[r2SCAN+rVV10] hydrogen-terminated Si(111) surface with one H atom bonded to each topmost Si, reaction Si-H* + Ta(NMe2)5 → Si-Ta(NMe2)4* + HNMe2 (ligand exchange on a hydrogen-ended surface), computational cell spanning 1.15 nm^2 (remark: not checked against measurements): binding energy of the reactant to the surface (negative if bound) = -0.60 eV, ΔE from infinitely separated reactants to infinitely separated products = 0.61 eV, ΔE from infinitely separated reactants to infinitely separated products for the best of the sites tested = 0.53 eV, ΔE (separated reactants → adsorbed products, before desorption) = 0.16 eV, desorption energy of the gas-phase product = 0.45 eV
[collision-limit rate theory on ωB97M-V//ωB97X-D3(BJ)] reaction of CoCl2 with CH3OH to form Co(CH3O)Cl and HCl in the gas phase (remark: this method missed its lab check on rates; no saddle was found, and the real rate may be far lower): upper limit to log₁₀ k at 100 °C (high-pressure limit, k in cm³ molecule⁻¹ s⁻¹) = -17.2, upper limit to log₁₀ k at 200 °C (high-pressure limit, k in cm³ molecule⁻¹ s⁻¹) = -15.3, upper limit to log₁₀ k at 300 °C (high-pressure limit, k in cm³ molecule⁻¹ s⁻¹) = -14.1, upper limit to log₁₀ k at 400 °C (high-pressure limit, k in cm³ molecule⁻¹ s⁻¹) = -13.3
[DD-r2SCAN] HfO2 (space group Pca21), interstitial O, net spin 0 μB at charge +2 and 1 μB at charge +1, in a metastable form at charge +1 (remark: a lower electronic state was found; one charge is never the lowest (negative U); such values missed their lab check): vertical emission energy for radiative electron capture at charge state +2 = 0.94 eV, E_opt (vertical), hole photoionization to the valence band from charge +2 = 5.94 eV
[r2SCAN+rVV10] CoCp2 adsorbed on α-cristobalite SiO2(101) with 4.9 F per nm², undissociated, 0.61 molecules/nm²: total Bader charge summed over the adsorbate atoms, net of nuclear charge = 0.03 e, vacuum energy level shift on adsorption = -0.16 eV, absolute value of the Hirshfeld magnetic moment on the adsorbate = 0.97 μ_B
[r2SCAN+rVV10] amorphous-phase TiSi2O6, one Kr atom, at one cell's bottleneck, in a ring of 2 Ti, 4 Si and 6 O atoms, centred 2.2 Å from the nearest atom of the undisturbed glass, closest contact Kr to O 2.73 Å (remark: not checked against measurements; a learned potential made the glass; bonds of the glass change): percolation barrier for permeation through the glass, measured from the free gas = 1.70 eV, diffusion barrier (highest point on the lowest-barrier path through the glass, relative to the lowest-energy site) = 1.98 eV, change in the permeation barrier due to zero-point motion = 0.02 eV
[HSE06] fluorine incorporated in place of oxygen in an amorphous Ga-Zn-O network (Ga-to-Zn ratio of 2 to 1), O site, first coordination shell in the undefected structure: 3 Ga at 1.84, 1.86, 1.87 Å (remark: a learned potential made the glass; not checked against measurements; one site in one model): Fermi level, counted upwards from the conduction band minimum, at which the ion takes two electrons and parts into a neutral O vacancy and a distant ion (charge +1) = -0.03 eV
[r²SCAN] niobium trialuminide (space group I4/mmm), D0₂₂ type, tensile loading along [100] superimposed on 4 GPa hydrostatic pressure held fixed, remaining stresses relaxed, stress and strain referred to the pressurized reference state: enthalpy per atom at 1% tensile strain relative to zero strain = 1.1 meV/atom, enthalpy per atom at 2.5% tensile strain relative to zero strain = 7.0 meV/atom, enthalpy per atom at 5% tensile strain relative to zero strain = 27.4 meV/atom, enthalpy per atom at 7.5% tensile strain relative to zero strain = 60.0 meV/atom, enthalpy per atom at 10% tensile strain relative to zero strain = 103.3 meV/atom, enthalpy per atom at 12.5% tensile strain relative to zero strain = 155.4 meV/atom
[HSE06] wurtzite zinc monoxide (space group P63mc), N_O–In_Zn complex, ground-state configuration in each charge state (remark: its two charges lie on unlike sites or axes; it may have changed its form; not checked against measurements): (+1/0) charge transition level above the VBM at -2% biaxial strain in the (001) plane = 0.571 eV
[r2SCAN on HSE06 geometries] ordered Hf0.5Zr0.5O2 (space group Pc), Pt_Hf center, polar orthorhombic phase, Hf and Zr in alternate (001) planes, charge -1, spin 1/2, about C1 symmetry, nucleus: O with 1 Pt at 2.07 Å, 1 Hf at 2.17 Å and 2 Zr at 2.18 to 2.27 Å, 2.07 Å from the atom with the most spin (remark: in a test radical the isotropic part was over 25% off the all-electron value): isotropic part of the ¹⁷O hyperfine tensor = -11.8 MHz, electron–nuclear dipolar coupling constant T for ¹⁷O (A∥ = A_iso + 2T) = -3.02 MHz
[HSE06 ΔSCF on r2SCAN geometries] 4H-carborundum, H_i–Al_Si complex, 4H polytype, charge 0, on the Si site with 4 C at 1.88 to 1.89 Å, atom: C with 3 Si at 1.85 to 1.87 Å and 1 Al at 1.90 Å, 1.9 Å from the defect (remark: such values missed their lab check): C 1s BE shift referenced to the same crystallographic site in the pristine host = -0.51 eV, C 1s core-level shift with respect to the site-averaged pristine bulk value = -0.54 eV
[a mean-field microkinetic model on RPBE//rev-vdW-DF2 (worse than guessing on published processes)] MoSi2 film grown by thermal ALD from successive MoF6, SiHCl3 and H2 exposures, in that order, on Si-terminated tetragonal-phase MoSi2(112), doses: 10 Pa for 2 s then 100 Pa for 10 s then 100 Pa for 10 s, with 5 s purges (remark: this model missed its lab check; saturation is unsure, as dense layers rebuild the surface; no growth of MoSi2; that may be false, as this functional puts deposition too far uphill): net areal density of Mo atoms added per cycle at 200 °C = 0.00 atoms/nm², net areal density of Si atoms added per cycle at 200 °C = 0.00 atoms/nm²
[r²SCAN] amorphous multicomponent oxide with In, Ga and Zn cations in a mole ratio of 10:1:1, In atom (bonded to 4 O; to 5 O without the defect; 3.29 Å from the defect) at interstitial H (charge -1; as a hydroxyl; nearest metals In at 2.4 Å, In at 2.5 Å, In at 2.7 Å, In at 2.9 Å and Ga at 3.2 Å) (remark: not checked against measurements; a learned potential made the glass; it may ionize in a larger cell; metals trap two of the electrons, and in HSE06 such forms are almost never as stable as charge +1; includes a lasting rearrangement of the glass; without the cell's charged background, about 0.2 eV higher per unit of positive charge; with the core hole its sign may differ): In 1s XPS binding energy shift (initial-state approximation) referenced to the mean of all In sites in the defect-free film = 0.79 eV, initial-state contribution to the In 1s binding energy shift, referenced to the same atom with no defect present = 0.54 eV